Computed values

Measurements on FeOCl (Pmmn) find a formation enthalpy of -407.1 kJ/mol, or -1.406 eV/atom (298 K). Calculations on FeOCl (#59) with r2SCAN+U yield a ΔEf of -1.42 eV atom⁻¹.
Calculations on RbMgI3 (Pm-3m) with DFT-r2SCAN yield a ΔEf of -1.37 eV atom⁻¹.
Calculations on CdScCrO4 (P-4m2) with DFT-r2SCAN yield a ΔEf of -2.61 eV atom⁻¹.
With r2SCANh, we obtain for Zn₂GaPN₄ (#82) a ΔEf of -0.62 eV atom⁻¹.